Computed values

crystal & system & functional & remark & result \\
\hline
SiO$_{2}$/Si(001) under 1.5% biaxial compressive strain & Si vacancy (charge 0; 2.1 Å into the Si from the interface; nearest its centre are Si at 1.3 Å, Si at 2.1 Å and Si at 2.2 Å) in a stack & PBEsol on HSE06 geometries & atoms' shifts narrowly missed their lab check; one small model of the interface & initial-state Si 2p binding-energy shift caused by the defect (one atom 3.3 Å from the defect's centre) 0.25 eV; initial-state Si 2p binding-energy shift caused by the defect (one atom 3.5 Å from the defect's centre) 0.17 eV; initial-state Si 2p binding-energy shift caused by the defect (one atom 3.6 Å from the defect's centre) 0.15 eV; initial-state Si 2p binding-energy shift caused by the defect (one atom 3.7 Å from the defect's centre) -0.18 eV; initial-state Si 2p binding-energy shift caused by the defect (one atom 3.8 Å from the defect's centre) -0.11 eV; initial-state Si 2p binding-energy shift caused by the defect (one atom 3.9 Å from the defect's centre, the lower in value of 2 sorts there) -0.09 eV \\
ZrO$_{2}$/SiO$_{2}$/Si(001) & interstitial H (charge +1; 7.8 Å into the Si from the Si/SiO2 interface at the channel's lower face; nearest its centre are H at 0.0 Å, Si at 1.6 Å and Si at 1.6 Å) in a stack & PBEsol on HSE06 geometries & atoms' shifts narrowly missed their lab check; one small model of the interface & initial-state Si 2p binding-energy shift caused by the defect (mean over 2 atoms 1.6 Å from the defect's centre) 0.83 eV; initial-state Si 2p binding-energy shift caused by the defect (mean over 3 atoms 3.0 Å from the defect's centre) 0.30 eV; initial-state Si 2p binding-energy shift caused by the defect (mean over 3 atoms 3.1 Å from the defect's centre) 0.31 eV; initial-state Si 2p binding-energy shift caused by the defect (one atom 3.8 Å from the defect's centre) 0.26 eV; initial-state Si 2p binding-energy shift caused by the defect (mean over 3 atoms 3.9 Å from the defect's centre) 0.24 eV; initial-state Si 2p binding-energy shift caused by the defect (mean over 3 atoms 4.0 Å from the defect's centre) 0.25 eV \\
SiO$_{2}$/4H-SiC(11$\bar{2}$0) & Si on C's site (charge 0; 6.8 Å into the 4H-SiC from the interface; nearest its centre are Si at 0.0 Å, Si at 2.2 Å and Si at 2.2 Å) in a stack & PBEsol on HSE06 geometries & atoms' shifts narrowly missed their lab check; one small model of the interface & initial-state Si 2p binding-energy shift caused by the defect (mean over 4 atoms 2.2 Å from the defect's centre) -0.49 eV; initial-state C 1s binding-energy shift caused by the defect (mean over 3 atoms 3.1 Å from the defect's centre) 0.02 eV; initial-state Si 2p binding-energy shift caused by the defect (one atom 3.1 Å from the defect's centre) 0.19 eV; initial-state C 1s binding-energy shift caused by the defect (mean over 8 atoms 3.2 Å from the defect's centre) 0.02 eV \\